Simulation summary

crystal  space group  system  method  remark  result
monoclinic Ga2O3  -  Li substituting for Ga neighboring Zr substituting for Ga, charge 0, spin 1/2, on the Ga site with 4 O at a mean 1.84 Å and the Ga site with 6 O at a mean 2.00 Å, about C1 symmetry, nucleus: Ga with 4 O at 1.83 to 1.86 Å, 3.29 Å from the atom with the most spin  DD-PBE0 on HSE06 geometries  -  ⁶⁹Ga quadrupole coupling constant 16.8 MHz; Voronoi atomic spin population ρ -0.002 electrons
cubic HfC  No. 225  B diffusing interstitially, p(B2H6) = p(H2) = 1 bar, assuming a dilute solution and no compound formation  r²SCAN+rVV10 + harmonic transition-state theory on rescaled r²SCAN geometries and vibrations  not checked against measurements  log10 P (permeability in atoms/m/s, T = 100 °C) -19.5; log10 P (permeability in atoms/m/s, T = 400 °C) 1.5; log10 P (permeability in atoms/m/s, T = 800 °C) 11.3